First-principles data

| Compound | Symmetry | Functional | Result |
|---|---|---|---|
| tetragonal Sc$_{10}$Ge$_4$N$_3$ | I4/mmm, No. 139 | DFT (r2SCAN) | interband ε2 (3 eV) 11; interband ε2 (5 eV) 9.5 |
| hexagonal Sr$_2$Pd$_3$Ag | P6$_3$/mmc, No. 194 | DFT (r2SCAN) | interband ε2 (0.5 eV) 32; interband ε2 (0.75 eV) 41; interband ε2 (1 eV) 27; interband ε2 (1.25 eV) 23; interband ε2 (1.5 eV) 20; interband ε2 (2 eV) 17 |
| tetragonal FeIr$_8$ | I4/mmm, No. 139 | DFT (r2SCAN) | interband ε2 (3 eV) 19; interband ε2 (5 eV) 7.8 |
| Sc4C2BiP | P-6m2 | DFT (r2SCAN) | interband ε2 (3 eV) 9.7; interband ε2 (5 eV) 8.6 |
| orthorhombic La$_2$RhAl | Amm2, No. 38 | DFT (r2SCAN) | interband ε2 (0.5 eV) 86; interband ε2 (0.75 eV) 70; interband ε2 (1 eV) 44; interband ε2 (1.25 eV) 39; interband ε2 (1.5 eV) 28; interband ε2 (2 eV) 21 |
| Sr2Zn3AlSi4 | P-4m2 | DFT (r2SCAN) | interband ε2 (3 eV) 25; interband ε2 (5 eV) 7.1 |
| tetragonal Cs$_2$Ag$_2$Br$_5$ | P4/mmm, No. 123 | r2SCAN+rVV10 | interband ε2 (0.5 eV) 9.0; interband ε2 (0.75 eV) 1.7; interband ε2 (1 eV) 0.65; interband ε2 (1.25 eV) 1.7; interband ε2 (1.5 eV) 1.2; interband ε2 (2 eV) 0.63 |
| cubic Ra$_2$ScIrO$_6$ | Fm$\bar{3}$m, No. 225 | DFT (r2SCAN) | interband ε2 (3 eV) 1.4; interband ε2 (5 eV) 2.5 |